Calculated properties

Task: estimate the HSE06 hybrid DFT result for Ni_Si in zincblende CSi (3C polytype, charge 0, spin 1, about Cs symmetry, nucleus: Ni with 4 C at 1.95 to 1.96 Å, part of the defect and with the most spin) (remark: not checked against measurements).
Answer: quadrupole coupling eQVzz/h of ⁶¹Ni 41.8 MHz and field-gradient asymmetry η 0.12

Q: What does DD-PBE0 on HSE06 geometries give for Ni_Si in orthorhombic N2OSi2 in Cmc21, orthorhombic (charge -2, spin 1, about C1 symmetry, nucleus: Ni with 1 O at 1.88 Å and 3 N at 1.93 to 1.96 Å, part of the defect and with the most spin) (remark: not checked against measurements; the sign means little, as η is near 1)?
A: The quadrupole coupling eQVzz/h of ⁶¹Ni is 29.9 MHz.